Simulation summary

Formula & Space group & Method & Effective mass of electrons [m_e] \\
\hline
RbSrYCl$_{6}$ & P-31c & r2SCAN+rVV10 & 6.40 \\
AgPd(SO$_{4}$)$_{2}$ & C2/m & r2SCAN & 2.10 \\
C$_{16}$H$_{21}$BrO & P2$_{1}$ & r2SCAN+rVV10 & 17.00 \\
MnInO$_{3}$ & P2$_{1}$/m & r2SCAN+U & 0.52 \\
TlAgAu$_{2}$F$_{8}$ & I-4 & r2SCAN & 3.30 \\
MgCd(NO$_{2}$)$_{4}$·2H$_{2}$O & C2/c & r2SCAN & 12.00 \\
CsBiSe$_{2}$ & R3m & r2SCAN+rVV10 & 0.21 \\
Mg$_{2}$TiSnO$_{6}$ & R3 & r2SCAN & 1.90 \\
Ba$_{2}$SnBi$_{2}$ & Cmc2$_{1}$ & r2SCAN+rVV10 & 0.33 \\
Eu$_{2}$Mg(BO$_{3}$)$_{2}$ & C2/m & r2SCAN & 1.00 \\
Ag$_{2}$ZrTeO$_{6}$ & Fm-3m & r2SCAN & 0.35 \\
Cs$_{3}$TlMg$_{2}$Br$_{8}$ & P-3m1 & r2SCAN+rVV10 & 1.80 \\